Calculated properties

With DD-PBE0, we obtain for F on O's site in amorphous Ga-Zn oxide (Ga:Zn = 1:2) (at an O site originally bonded to Ga at 1.87 Å, Zn at 1.99 Å, Zn at 2.20 Å, Zn at 2.21 Å) (remark: a learned potential made the glass; not checked against measurements; one site in one model) an E_CBM - E(+/-) of 0.44 eV.
Calculations on an O atom (bonded to 1 In, 2 Ga and 1 Zn; 3.81 Å from the defect) at an O vacancy (charge +2; the missing O was bonded to 1 In and 2 Ga; nearest metals Ga at 2.1 Å, In at 2.2 Å, Ga at 2.4 Å, Zn at 3.0 Å and Ga at 3.0 Å) in a-InGaZnO₄ cooled at a rate of 270 × 10¹² K/s with HSE06 on r2SCAN geometries (remark: such values missed their lab check; a learned potential made the glass; includes a lasting rearrangement of the glass) yield a C_Q(¹⁷O) of -2.04 MHz.
Calculations on wurtzite AlN with Mg on 25% of the cation sites and Hf on 25% of the cation sites, with the dopants confined to every second basal plane (stress-free, Al24Mg12Hf12N48 cell, single domain) with r²SCAN (remark: not checked against measurements) yield an elastic stiffness C11 of 275 GPa, an elastic stiffness C12 of 117 GPa, an elastic stiffness C13 of 117 GPa, an elastic stiffness C33 of 201 GPa and an elastic stiffness C44 of 78 GPa.
With PBE0-D3(BJ), we obtain for the gas-phase reaction WO2(OiPr)2 → WO2(OH)(OiPr) + propene an absolute wavenumber of the transition state's imaginary normal mode of 833 1/cm, a C-H distance of the breaking bond at the TS of 1.188 Å, an O-C distance of the breaking bond at the TS of 2.396 Å and a R_TS(O-H) for bond formation of 1.644 Å.
Calculations on an O atom (bonded to 3 Ga at 1.86 to 2.02 Å) in amorphous indium gallium zinc oxide with an atomic ratio of In:Ga:Zn = 1:4:1 (melt-quench model no. 1, without defects) with r²SCAN (remark: such values missed their lab check; a learned potential made the glass) yield a C_Q(¹⁷O) of 4.75 MHz and a quadrupolar asymmetry of 0.37.
Calculations on S substituting for C at the Si-core basal-plane 30° Shockley partial in SiC in P6₃mc (4H polytype, Burgers vector 1/3⟨1-100⟩, line along ⟨11-20⟩, glide plane (0001), core structure: glide set, with its core atoms paired along the line, one defect per 12.3 Å of line) with r²SCAN (remark: not checked against measurements) yield an ε(+2/+1) − E_VBM,bulk at the core of 1.96 eV, an ε(+1/0) − E_VBM,bulk at the core of 2.33 eV, a Fermi level above the bulk VBM at which the defect in the bulk changes between charge states +2 and +1 of 2.11 eV and a Fermi level above the bulk VBM at which the defect in the bulk changes between charge states +1 and 0 of 2.38 eV.
With HSE06, we obtain for an O-vacancy complex with 2 N in place of 2 neighboring O, near the interface between amorphous HfO₂ and the amorphous InGaZn₄O₇ beneath it (at a depth of 0.6 Å in amorphous InGaZn₄O₇ from interface 1) (remark: one site in one model; this method missed its lab check) an isotropic 14N hyperfine parameter at the most spin-polarized atom in charge state +1 of 29.8 MHz.
With B2GP-PLYP-D3(BJ)//ωB97X-D3(BJ), we obtain for the gas-phase dissociative electron attachment e⁻ + HfCp2Cl2 → HfCp2Cl⁻ + Cl (remark: not checked against measurements) a thermodynamic threshold (T = 0 K) of 4.24 eV.
With transition-state theory on r2SCAN+rVV10, we obtain for HfCl4 adsorbed on a full inhibitor layer of ethanethiol (bound by EtSH + OH* → C2H5S* + H2O; 3.3 per nm²), less one molecule per cell, on amorphous HfO2 with 6.7 OH per nm² (1.19 nm² cell, gas at 10 Pa) (remark: not checked against measurements; one patch of a glass that a learned potential made; with estimated vibrations) a log10 θ_mol,eq (fractional, non-reactive) at 250 °C of 0.0.
With CCSD(T)//ωB97X-D3(BJ), we obtain for the gas-phase electron-impact dissociative ionization Si(SiH₃)Cl₂ + e⁻ → SiH₃⁺ + SiCl₂ + 2e⁻ (remark: not checked against measurements) a thermodynamic threshold (T = 0 K) of 9.59 eV.
With RPBE//rev-vdW-DF2, we obtain for atomic I adsorbed on Si-terminated ZrSi2(021) (axes c < a < b) (remark: the same calculation in rev-vdW-DF2 missed its lab check on binding energies) a harmonic Gibbs free energy of adsorption at 10 Pa and 200 °C of -1.42 eV, a harmonic Gibbs free energy of adsorption at 10 Pa and 300 °C of -1.22 eV and a harmonic Gibbs free energy of adsorption at 10 Pa and 400 °C of -1.01 eV.
With r²SCAN, we obtain for polar orthorhombic ZrO₂ (space group 29) with cation-site Sr at 3.12% and compensating O vacancies on 1.56% of the O sublattice (biaxially strained (-2%) (111) film, one Zr₃₁SrO₆₃ special quasi-random supercell, monodomain state, direction 1 the long axis and direction 3 the polar axis, with P measured from fluorite) (remark: not checked against measurements) an e33 of -1.97 C/m2, an e31 of -1.38 C/m2, an e32 of -2.20 C/m2, an e15 of -0.20 C/m2 and an e24 of 0.70 C/m2.
With transition-state theory on RPBE//r2SCAN+rVV10, we obtain for the etch step (*Si)2(*SiH)GeF + HF(g) + H2O(g) → (*Si)(*SiH)GeF2 + *SiH + H2O(g) (HF breaking the Ge-Si back bond, with H2O as the proton's relay; Ge in place of the reacting Si atom) on (2×1)-reconstructed Si(100) carrying one H on every dimer atom (surface area of 1.18 nm² per cell) (remark: r2SCAN+rVV10 missed its lab check on barriers) a log10 k (k in s⁻¹) at 25 °C, starting from the adsorbed state of -20.6 and a log10 k (k in s⁻¹) at 250 °C, starting from the adsorbed state of -6.8.
Calculations on the gas-phase dissociative electron attachment e⁻ + FeOF → FeO⁻ + F with B2GP-PLYP-D3(BJ)//ωB97X-D3(BJ) (remark: not checked against measurements; a ground state's spin is unsure) yield a thermodynamic threshold (T = 0 K) of 3.76 eV.
Calculations on thermal ALD of CoAl on Al/Co-terminated CoAl(110) from CoCp2, then AlI3, then H2 (doses: 10 Pa for 2 s then 100 Pa for 10 s then 100 Pa for 10 s, with 5 s purges) with a mean-field microkinetic model on r2SCAN+rVV10//rev-vdW-DF2 (worse than guessing on published processes) (remark: this model missed its lab check; the model has no sink for the precursor's carbon, so any that stays limits growth; the slab's lower magnetic state isn't used; no growth of CoAl; that may be false, as this functional puts deposition too far uphill) yield a net Al GPC at 100 °C of 0.00 atoms/nm², a net Co GPC at 100 °C of 0.00 atoms/nm², a net Al GPC at 200 °C of 0.00 atoms/nm² and a net Co GPC at 200 °C of 0.00 atoms/nm².
With B2GP-PLYP-D3(BJ)//ωB97X-D3(BJ), we obtain for the dissociation of gaseous CaO into Ca and O atoms (remark: not checked against measurements) a D_0 of 3.85 eV.
With GGA-PBEsol, we obtain for polar orthorhombic HfO₂ (space group 29) with cation-site Ba at 3.12% and compensating O vacancies on 1.56% of the O sublattice (biaxially strained (0%) (111) film, one Hf₃₁BaO₆₃ special quasi-random supercell, monodomain state, direction 1 the long axis and direction 3 the polar axis, with P measured from fluorite) (remark: not checked against measurements) an elastic stiffness C11 of 370 GPa, an elastic stiffness C22 of 362 GPa, an elastic stiffness C33 of 364 GPa, an elastic stiffness C23 of 120 GPa, an elastic stiffness C13 of 112 GPa and an elastic stiffness C12 of 140 GPa.
With ωB97M-V//ωB97X-D3(BJ), we obtain for the gas-phase dissociation SnMe3(O2CH)⁺ → SnMe2(O2CH)⁺ + CH3 (remark: not checked against measurements) a dissociation energy at 0 K of 0.52 eV.
Calculations on CoCp2 adsorbed on hydroxylated monoclinic ZrO2(-111), with 4.5 bridging OH per nm² (molecular adsorption, coverage 0.75 nm⁻²) with r2SCAN+rVV10 yield a net charge of the adsorbed species by Bader partitioning of 0.05 e, an E_vac(after adsorption) − E_vac(before adsorption) of -0.34 eV and an absolute net spin population of the adsorbate from Hirshfeld analysis of 0.96 μ_B.
With a mean-field microkinetic model on rev-vdW-DF2 (worse than guessing on published processes), we obtain for thermal ALD of IrAl on Al/Ir-terminated IrAl(110) from Ir(C2H4)2Cp, then Al(C2H5)3 (doses: 10 Pa for 2 s then 100 Pa for 10 s, with 5 s purges) (remark: this model missed its lab check; the model has no sink for the precursor's carbon, so any that stays limits growth; no growth of IrAl, with solid C favoured; that may be false, as this functional puts deposition too far uphill; not yet steady) a net Al GPC at 100 °C of 0.00 atoms/nm², a net Ir GPC at 100 °C of 0.00 atoms/nm², a net Al GPC at 200 °C of 0.00 atoms/nm² and a net Ir GPC at 200 °C of 0.00 atoms/nm².
With r2SCAN+rVV10//rev-vdW-DF2, we obtain for AlO adsorbed on Mo(321) (remark: the same calculation in rev-vdW-DF2 missed its lab check) a formation energy w.r.t. Al(s) + H₂O(g) + H₂(g) of -3.39 eV.
Calculations on the reaction Ru(EtCp)(dmpd)* + O* → Ru(dmpd)* + cyclo[C(CH2CH3)(O)CHCHCHCH]* on Ru(0001) precovered with 5.0 O per nm² (1.59 nm² cell, dmpd: 2,4-dimethylpentadienyl) with rev-vdW-DF2 (remark: a lower path, on which other bonds change too, may exist; DFT didn't follow the whole path) yield a length of the breaking Ru-C bond in the transition state of 2.23 Å, a r(C···O) of the newly forming bond in the transition structure of 2.93 Å, a magnitude of the imaginary frequency at the transition state in the rigid-slab approximation of 149 1/cm, a total net Bader charge of the adsorbed species in the TS geometry of -0.39 e and a ZPE(TS) − ZPE(reactant state) of -0.04 eV.
Calculations on the reactant adduct in the vapor-phase ligand-exchange step CuCl + AlH(CH₃)₂ → CuH + Al(CH₃)₂Cl (singlet state) with ωB97X-D3(BJ) yield a Cu–Cl distance (bond broken in the reaction) of 2.22 Å, a MBO(Cu–Cl) for the bond broken during the reaction of 0.59, an Al–H distance (bond broken in the reaction) of 1.58 Å, a MBO(Al–H) for the bond broken during the reaction of 0.95, a r_Cu–H (bond formed during the reaction) of 3.38 Å and a Cu-H Mayer bond order (bond formed by the reaction) of 0.00.
Calculations on single Pt atom on free-standing monolayer 1H-MoTe₂ with one Te of the top layer substituted by O with r2SCAN+rVV10 (remark: this method missed its lab check) yield an adsorption energy at the most stable site, relative to the isolated atom (positive = bound) of 3.96 eV, a relative energy of the permeation transition state (reference: isolated atom) of -2.85 eV, an energy at the most stable site relative to bulk Pt of 2.15 eV, a transition-state energy for passing through the sheet, relative to bulk Pt of 3.26 eV, a most favourable site energy, adatom on the perfect sheet taken as zero of -0.33 eV and a transition-state energy for passing through the sheet, relative to an adatom on the pristine sheet of 0.78 eV.
With GGA-PBEsol, we obtain for a B1-MgO/B1-BeO (110) superlattice (5 and 1 cation planes in turn, stress-free, space group Pm, pseudocubic axes a ≤ b) (remark: not checked against measurements) a lattice constant a of 4.164 Å, a b-axis lattice constant of 4.164 Å, a cell parameter along the c axis of 4.237 Å, a formula-unit volume of 18.36 Å^3 and a maximum deviation of the cell angles from 90° of 1.0 °.
Calculations on YMgIn in P6̄2m (at the r2SCAN equilibrium geometry) with r2SCAN + spin-orbit coupling + Boltzmann transport with a constant mean free path (remark: the same calculation in r2SCAN missed its lab check; the mean Hall coefficient's sign depends on the scattering that is assumed; so anisotropic that a polycrystal's value can lie far from the mean) yield an ordinary Hall coefficient for B ∥ a and ω_cτ ≪ 1 at 295 K (R_H < 0 for electrons) of -47.4 ×10⁻¹⁰ m³/C, a weak-field ordinary Hall constant at 295 K for a c-axis field (positive if hole-like) of 41.5 ×10⁻¹⁰ m³/C and an orientationally averaged weak-field ordinary Hall coefficient at 295 K of -17.8 ×10⁻¹⁰ m³/C.
Calculations on the gas-phase dissociation Rh(C5Me5)⁺ → Rh + C5Me5⁺ with ωB97M-V//ωB97X-D3(BJ) (remark: not checked against measurements; a ground state's spin is unsure; an atom's spin-orbit lowering may be too small) yield a dissociation energy at 0 K of 4.31 eV.
Calculations on the reaction O-H* + Ru(tmm)(CO)3 → O-Ru(CO)3(tmm·H)* (Ru(tmm)(CO)3 = tricarbonyl(trimethylenemethane)ruthenium) at a full inhibitor layer of (dimethylamino)trimethylsilane (bound by SiMe3(NMe2) + H* → SiC3H9* + C2H7N; 0.7 per nm²) on methylated amorphous SiO2 (a model of SiOCH), with 2.8 Si-CH3 and 1.4 OH per nm² (1.45 nm² cell, gas at 10 Pa) with transition-state theory on ωB97M-V//r2SCAN+rVV10 (remark: not checked against measurements; one patch of a glass that a learned potential made; the product can fall back, so it assumes a further step that takes 1 s; the slab may have a lower form; with estimated vibrations) yield a log10(net TOF / s⁻¹) at 150 °C, without competing reactions of -18.3, a log10(net TOF / s⁻¹) at 250 °C, without competing reactions of -16.5 and a log10(net TOF / s⁻¹) at 350 °C, without competing reactions of -16.1.
Calculations on a Ge dangling bond with mixed back-bonding (two Si, one Ge) near SiO₂-covered relaxed Si₀.₅Ge₀.₅(001) (located in Si₀.₅Ge₀.₅, interface 1 at a distance of 0.9 Å) with HISS (remark: one site in one model; shallow levels aren't counted) yield a stable defect charge at E_F − E_V = 0, with E_V that of Si₀.₅Ge₀.₅ of 0.00 e and a most stable defect charge when the Fermi energy is at the bottom of the Si₀.₅Ge₀.₅ conduction band of -1 e.
With ωB97M-V//ωB97X-D3(BJ), we obtain for gaseous BMe2(PH3) (name: dimethyl(phosphine)boron) (remark: not checked against measurements) an ionization energy without geometry relaxation of 5.94 eV, an adiabatic ionization energy of 5.46 eV, an adiabatic electron affinity of 0.43 eV and a vertical photodetachment energy of the anion of 2.31 eV.
Calculations on the reaction O-H* + Hf(NMe2)4 → O-Hf(NMe2)3* + HNMe2 (Hf(NMe2)4 = tetrakis(dimethylamido)hafnium) at a full inhibitor layer of bis(dimethylamino)dimethylsilane (bound by SiMe2(NMe2)2 + H* → SiC4H12N* + C2H7N; 3.1 per nm²), less one molecule per cell, on amorphous Ta2O5 with 4.7 OH per nm² (1.27 nm² cell) with HSE06-D3(BJ)//r2SCAN+rVV10 (remark: not checked against measurements; one patch of a glass that a learned potential made; the slab has a lower form) yield an energy of the adsorbed products relative to the separated reactants of -1.51 eV and a ΔE, separated reactants → separated products of -1.34 eV.
With LDA, we obtain for wurtzite-structure ZnS (under no external stress) (remark: not checked against measurements) a longitudinal acoustic velocity along c (open circuit) of 6.15 km/s.